DFT results

With SCAN0, we obtain for Au3LiNaKP2 (R3m) (remark: doubtful: it includes the strain energy of another functional's geometry) an energy of mixing ΔE_mix (reference states: KNa2Au3P2 and KLi2Au3P2, both in space group R-3m) of 1.022 meV atom⁻¹.